First-principles data

r2SCAN gives a Ga atom (bonded to 4 O; 2.60 Å from the defect) at an O vacancy (charge +2; the missing O was bonded to 2 In and 1 Ga; nearest metals In at 2.5 Å, In at 2.6 Å, Ga at 2.6 Å, Ga at 3.2 Å and Zn at 3.2 Å) in amorphous InGaZnO4 (cooled at 3 K/ps) (remark: not checked against measurements; a learned potential made the glass; without the cell's charged background, about 0.2 eV higher per unit of positive charge; with the core hole its sign may differ) an initial-state contribution to the Ga 1s binding energy shift from the average over Ga atoms in the defect-free film of 0.05 eV and a defect-induced initial-state shift in the Ga 1s binding energy of the same atom of 0.31 eV.